1. gas-phase reaction BiH2(NH2) → BiH2 + NH2: a collision-limit estimate on PBE0-D3(BJ) (remark: not checked against measurements) upper bound on log10(k∞/s⁻¹) at 200 °C -5.7, upper bound on log10(k∞/s⁻¹) at 300 °C -1.7, upper bound on log10(k∞/s⁻¹) at 400 °C 1.1
2. the gas-phase reaction BH3(NH2Me) → BH3 + MeNH2: a collision-limit estimate on r2SCAN-D4//PBE0-D3(BJ) (remark: not checked against measurements) upper bound on log10(k∞/s⁻¹) at 200 °C 1.4, upper bound on log10(k∞/s⁻¹) at 300 °C 4.3, upper bound on log10(k∞/s⁻¹) at 400 °C 6.3